crystal, symmetry, functional, a-axis lattice constant [Å], c-axis lattice parameter [Å], density ρ [g/cc], average nearest-neighbor distance ⟨dNN⟩ [Å]
Al₂GaZnMg, I4mm, r²SCAN, 3.986, 11.31, 3.942, 2.583